Calculations on Mg8SeTe7 (space group #160) with r²SCAN yield a volume of 33 Å³/atom.